Calculations on Al3Ga3Ni2Pt2 [Pm] with r²SCAN (remark: doubtful: it includes the strain energy of another functional's geometry) yield a formation energy of -0.68 eV/atom.